Calculated properties

formula & space group & case & theory & remark & result \\
\hline
gallium phosphide & - & gallium-on-phosphorus antisite, net spin 3 μB at charge +1 and 2 μB at charge 0 & HISS & the spin is unsure; such barriers missed their lab check, and real ones can be far lower & E_b (Marcus), electron capture, q = +1 1.91 eV; height of the crossing point above the initial-state minimum in the configuration coordinate diagram, hole capture at q = 0 0.10 eV; Marcus barrier height for hole trapping at the defect with charge 0 0.06 eV \\
Ga-site vacancy close to the HfO2/GaN(0001) interface & - & 1.6 Å into the GaN from interface 2, the N face, (000-1), of GaN against HfO2, at a site bonded to 4 N & HSE & one site in one model; includes a wider rearrangement of the stack; not converged with the cell's size; this method missed its lab check & -1/-3 trap level above the GaN valence band edge 2.48 eV; E_c − E(-1/-3), GaN 0.73 eV; (-1/-3) charge transition level above the VBM of amorphous HfO2 3.15 eV; E_CBM(a-HfO2) − ε(-1/-3) 2.41 eV \\
O vacancy decorated with 2 F atoms in the interfacial region of orthorhombic Hf0.5Zr0.5O2(100) on amorphous Al2O3 & - & 0.0 Å into the amorphous Al2O3 from interface 1 & r²SCAN & one site in one model; a lower structure may be missing; includes a wider rearrangement of the stack; not checked against measurements & total binding energy with respect to 2 isolated F atoms (positive = stable), with the charge state held at +2 6.36 eV; binding energy (positive if bound) relative to 2 free F atoms (Fermi level at the VBM of orthorhombic Hf0.5Zr0.5O2) 6.36 eV \\
Si(100)-(2×1), with one Cl on each dimer atom & - & etch step (*Si)2(*SiCl)CCl → the surface without it + CCl2(g) (CCl2 leaving, with its neighbour's Cl; C in place of the reacting Si atom), 1.18 nm² cell & r2SCAN+rVV10 & the saddle covers only part of the step & transition-state shift in the cell's outward dipole moment, referenced to the surface before the step 0.21 e Å; charge q on the reacting C at the TS geometry by Hirshfeld partitioning -0.09 e; charge q on the reacting Cl at the TS geometry by Hirshfeld partitioning 0.08 e \\
HZO & Pc, monoclinic & yttrium-tantalum pair (Y(Hf)–Ta(Hf)), polar orthorhombic phase, Hf and Zr in alternate (001) planes, charge +1, spin 1/2, about C1 symmetry, nucleus: Zr with 7 O at 2.04 to 2.26 Å, 3.13 Å from the atom with the most spin & r2SCAN on HSE06 geometries & a lower, rearranged state exists & C_Q(⁹¹Zr) 21.3 MHz; ∫(ρ↑ − ρ↓) dV over the atom's Voronoi cell -0.007 electrons \\
aqueous oxidation of the Ge-H bond of GeH(SiH3)2-H (a SiGe cluster model) by peracetic acid with HF & - & 3 further explicit waters, etchant at 1 mol/L, its parts already together, one-step oxidation & ωB97M-V/C-PCM//B3LYP-D4 & this method missed its lab check; B3LYP-D4 and ωB97M-V disagree, so the saddle may be misplaced; probably too high, as this functional overestimates saddles with a long O-O bond; ωB97M-V's barriers for Ge and SiGe are far above those from measured etch rates & activation free energy at 25 °C (largest rise from the reactants or any earlier minimum) 134.4 kJ/mol; log10 of the pseudo-first-order Eyring rate constant per bond in s⁻¹ at 25 °C and 1 mol/L preassociated etchant -10.8 \\
monoclinic HfO2(-111), starting from the bare surface, with 2 Cl put in place of O at 0.8 per nm² & - & recoil ejection of HfCl from the surface, kick along the outward normal to the group HfCl as a whole with ligands that it shared with its neighbours, which has 5 Hf-O, 1 Hf-Cl and 1 Cl-Hf bonds to the surface and whose Hf lies 1.77 Å below the highest atom, 1.31 nm² cell at 0 K, one trajectory after a recoil of 19.6 eV, the departing fragment being the kicked atoms with any ligands that hung on them, less any that have broken away & r2SCAN molecular dynamics & may be off, as the trajectory didn't conserve energy well & peak force opposing the fragment's departure 7.30 eV/Å; rise of the departing fragment at the maximum attractive force 2.70 Å \\
outward migration of atomic nitrogen at the aluminum-terminated (110) surface of Al3Ti & - & 1.4 N atoms/nm², from its most stable site 2.15 to 5 Å deep to that up to 2.15 Å deep & rev-vdW-DF2 & not checked against measurements & zero-point-exclusive overall barrier height 1.23 eV; ΔZPE‡ -0.01 eV; pre-exponential factor at 300 °C 4.9e+12 s⁻¹ \\